Relaxed structures from a DFT study of a regular Ga-O bond near the interface of SiO2 on the polar faces of GaN

They can include metastable forms and reference structures, such as a clean host or a free molecule. Learned potentials proposed many of the starting structures, and made any amorphous part.

A reaction's end (FGa79H7N75O73Si33), relaxed in HSE06:
268
Lattice="11.4786 0 0 -0.4415 11.4701 0 0.483 -0.349 25.1699" pbc="T T T"
N 2.324 8.872 0.444
N 8.477 7.228 0.515
N 4.618 11.143 0.615
N 9.405 4.206 0.707
N 6.27 4.903 0.748
N 3.247 5.756 0.723
N 0.14 6.501 0.732
N 5.431 8.04 0.697
N 10.733 9.589 0.834
N 1.915 0.484 0.857
N 10.337 1.211 0.913
N 7.224 1.949 0.905
N 1.035 3.491 0.858
N 7.743 10.38 0.859
N 4.139 2.744 0.971
Ga 4.095 9.376 1.223
Ga 8.037 5.455 1.269
Ga 1.905 7.086 1.269
Ga 10.277 7.761 1.261
Ga 7.221 8.573 1.332
Ga 1.053 10.112 1.324
Ga 6.782 0.139 1.398
Ga 3.744 0.907 1.361
Ga 9.004 2.456 1.445
Ga 2.791 4.017 1.438
Ga 11.146 4.76 1.373
Ga 5.024 6.227 1.373
Ga 0.587 1.726 1.504
Ga 5.908 3.21 1.529
Ga 9.479 10.913 1.502
N 1.93 7.072 3.248
N 10.281 7.801 3.249
N 4.124 9.342 3.222
N 3.712 0.912 3.337
N 11.177 4.745 3.328
N 8.094 5.517 3.259
N 5.022 6.28 3.312
N 7.224 8.559 3.284
N 1.052 10.093 3.285
N 6.788 0.144 3.356
N 0.614 1.7 3.422
N 8.987 2.459 3.394
N 5.908 3.213 3.441
N 2.801 4.001 3.37
N 9.451 10.869 3.423
Ga 3.251 5.798 3.941
Ga 0.153 6.548 3.9
Ga 8.539 7.281 3.94
Ga 5.448 8.073 3.921
Ga 2.382 8.84 3.929
Ga 1.943 0.4 3.966
Ga 10.322 1.192 4.032
Ga 7.231 1.924 4.02
Ga 4.123 2.703 3.996
Ga 1.033 3.496 3.998
Ga 9.405 4.259 3.972
Ga 6.352 5.02 3.981
Ga 10.773 9.565 3.954
Ga 7.673 10.337 3.98
Ga 4.579 11.101 3.962
N 1.936 0.403 5.916
N 4.132 2.713 5.94
N 1.041 3.483 5.927
N 9.409 4.254 5.924
N 6.352 5.022 5.928
N 3.274 5.794 5.882
N 0.168 6.548 5.869
N 8.546 7.29 5.904
N 5.471 8.072 5.892
N 2.394 8.85 5.888
N 10.786 9.581 5.909
N 7.685 10.341 5.936
N 4.593 11.108 5.923
N 10.331 1.181 5.976
N 7.231 1.935 5.957
Ga 3.696 0.915 6.539
Ga 2.806 4.019 6.525
Ga 11.187 4.758 6.516
Ga 1.947 7.061 6.497
Ga 10.311 7.81 6.534
Ga 6.803 0.148 6.567
Ga 0.635 1.691 6.571
Ga 8.996 2.46 6.57
Ga 5.912 3.234 6.554
Ga 8.099 5.522 6.601
Ga 5.032 6.293 6.561
Ga 7.233 8.564 6.57
Ga 4.156 9.329 6.567
Ga 1.061 10.101 6.569
Ga 9.46 10.848 6.567
N 11.181 4.748 8.45
N 1.973 7.069 8.427
N 6.821 0.154 8.521
N 3.699 0.923 8.48
N 0.662 1.692 8.525
N 9 2.443 8.511
N 5.916 3.24 8.502
N 2.799 4.041 8.45
N 5.051 6.291 8.521
N 10.305 7.815 8.486
N 7.251 8.568 8.536
N 4.18 9.328 8.543
N 1.069 10.107 8.542
N 9.486 10.84 8.526
N 8.09 5.514 8.571
Ga 4.11 2.748 9.034
Ga 0.203 6.541 8.995
Ga 10.358 1.181 9.107
Ga 7.226 1.956 9.146
Ga 1.052 3.515 9.117
Ga 9.436 4.224 9.144
Ga 3.274 5.799 9.146
Ga 2.388 8.816 9.137
Ga 4.597 11.155 9.101
Ga 1.97 0.415 9.212
Ga 6.313 5 9.241
Ga 8.561 7.295 9.202
Ga 5.514 8.039 9.202
Ga 10.801 9.555 9.191
Ga 7.716 10.352 9.167
N 4.054 2.781 10.912
N 0.26 6.551 10.864
N 10.394 1.168 11.029
N 7.198 1.96 11.102
N 1.015 3.551 11.06
N 9.427 4.184 11.091
N 3.292 5.82 11.059
N 2.441 8.828 11.102
N 7.776 10.373 11.118
N 4.59 11.179 11.061
N 2.01 0.417 11.233
N 8.557 7.276 11.189
N 5.538 8.067 11.225
N 10.844 9.492 11.216
N 6.261 4.974 11.259
Ga 4.204 9.378 11.454
Ga 11.181 4.857 11.596
Ga 6.838 0.166 11.713
Ga 3.803 1.069 11.707
Ga 0.647 1.756 11.681
Ga 9.012 2.386 11.702
Ga 5.772 3.129 11.706
Ga 2.792 4.051 11.732
Ga 10.395 7.61 11.658
Ga 9.566 10.867 11.655
Ga 8.075 5.442 11.763
Ga 1.946 7.017 11.758
Ga 7.31 8.625 11.9
Ga 1.152 10.058 11.859
Ga 4.946 6.294 11.966
O 10.669 5.994 13.08
O 4.873 2.026 13.174
H 2.838 4.015 13.258
H 1.693 6.934 13.262
O 8.894 1.735 13.402
F 0.684 1.965 13.441
O 6.057 11.151 13.397
O 8.21 5.253 13.548
O 10.125 11.201 13.527
O 7.414 8.926 13.707
O 1.2 9.758 13.678
O 4.687 6.434 13.786
H 10.843 10.677 13.929
Si 9.627 5.508 14.246
Si 9.581 0.778 14.463
Si 6.879 10.265 14.452
Si 4.879 2.383 14.782
O 5.989 3.583 14.88
O 2.974 8.052 14.938
Si 2.188 9.465 14.934
O 3.325 10.63 14.928
O 10.104 4.148 14.957
Si 3.793 6.655 15.115
O 8.117 11.158 15.06
O 3.432 2.88 15.292
O 2.706 5.436 15.293
O 9.598 6.737 15.304
O 10.424 1.571 15.574
O 5.317 1.118 15.68
O 5.812 10.062 15.665
O 0.904 3.417 15.818
Si 2.416 3.97 15.931
Si 4.535 11.021 15.944
Si 10.815 3.112 15.97
O 7.294 5.795 16.007
Si 6.694 4.276 16.166
O 1.351 9.572 16.293
Si 8.458 6.87 16.431
O 4.649 6.745 16.537
O 7.807 3.252 16.714
O 8.108 8.445 16.65
O 10.355 9.873 16.859
O 5.54 4.421 17.293
O 10.24 3.295 17.496
O 2.645 4.086 17.505
Si 0.345 9.586 17.525
Si 8.883 9.6 17.497
O 4.06 10.803 17.47
O 7.925 10.879 17.716
Si 5.173 5.906 17.849
O 9.029 6.397 17.867
Si 8.712 3.148 18.063
O 0.413 8.156 18.297
O 0.768 10.786 18.543
O 6.516 6.399 18.668
O 8.449 1.756 18.824
Si 2.675 4.833 18.913
O 3.997 5.779 18.946
Si 4.735 -0.191 18.999
Si 7.868 0.263 19.009
O 9.28 9.167 19.011
O 6.279 0.238 19.145
O 8.243 4.309 19.104
O 1.376 5.774 19.138
Si 8.039 5.92 19.06
O 3.868 1.153 19.259
Si 0.902 7.262 19.561
O 2.766 3.626 19.967
O 3.887 10.04 19.983
Si 1.077 -0.176 20.085
O 2.186 7.99 20.214
O 1.567 1.344 20.347
Si 3.031 2.076 20.302
O 8.021 11.03 20.349
O 8.518 6.579 20.448
Si 9.32 10.077 20.36
O 10.569 11.092 20.491
O 11.15 7.092 20.619
Si 2.764 9.326 20.918
O 1.536 10.369 21.048
Si 9.694 7.33 21.274
O 9.396 8.913 21.46
O 3.923 2.176 21.646
O 5.349 0.056 22.343
O 3.206 8.895 22.424
Si 4.823 1.496 22.788
O 9.62 6.747 22.805
O 5.715 8.983 23.422
O 6.037 2.272 23.539
O 4.946 4.519 23.498
O 11.07 4.623 23.547
O 1.122 7.667 23.545
O 9.815 2.25 23.624
O 8.379 4.42 23.648
O 2.35 5.064 23.572
O 1.139 1.187 23.747
O 6.975 6.583 23.667
O 7.806 -0.234 23.821
O 4.28 6.943 23.821
Si 2.309 8.703 23.782
Ga 5.617 10.728 23.784
O 9.923 10.662 23.84
Ga 0.785 5.911 23.942
Si 8.528 7.065 23.949
O 8.319 8.651 23.851
O 1.704 10.217 23.878
O 3.711 1.07 23.956
Ga 6.617 4.021 23.962
Ga 10.874 0.902 24.11
Si 9.812 3.787 24.054
Si 3.798 5.409 24.098
Si 5.744 7.584 24.099
Si 2.34 0.294 24.272
Si 8.46 10.183 24.262
H 1.527 3.087 25.007
H 11.159 9.359 24.989
H 7.685 1.561 25.051
H 4.701 2.406 25.126
